First-principles data

Within r2SCAN, the Al_{Zn}-In_{Zn} associate in zinc-blende ZnSe (charge 0, Cs symmetry, local vibrational mode: the 3rd highest of 3) is found to have a harmonic wavenumber of 281 cm-1 and an ω_harm (64-site cell, 1 k-point) of 271 cm-1.

B diffusion along the coincidence interface of Rh(111) with bcc Ta(110) (matched at 6:5 surface cells, rotated by 19.5°, Ta strained by -0.4% and -2.4%) was studied in PBEsol (remark: the same calculation in r2SCAN missed its lab check; an idealized interface), where its segregation energy relative to the most stable site in bulk Rh (negative = favourable) equals -0.28 eV.

Within r2SCAN+rVV10//rev-vdW-DF2, CCC* on O-precovered Ru(10-15), 14.8 O nm⁻² (1.35 nm² cell) (remark: the same calculation in rev-vdW-DF2 missed its lab check on clean surfaces; the surface itself rearranges; the layer rearranges into a higher form than its reference, and a lower one may exist; the search may have missed a lower arrangement of the layer) is found to have an adsorption energy difference from the bare surface (positive if weaker) of 3.83 eV.

the third intermediate in the aqueous cleavage of the Si-O bond of Si(OSiH3)F2-OSiH3 (a cluster model of SiO2) by acid hydrolysis with H3O⁺ (2 further explicit waters, etchant at 1 mol/L, associative path; at this point: adduct) was studied in ωB97M-V/SMD//B3LYP-D4, where its bond order (Wiberg) of the Si–O linkage to the departing fragment equals 0.36, its central Si atomic charge (IAO) equals 2.02 e and its leaving O atom charge (IAO) equals -0.81 e.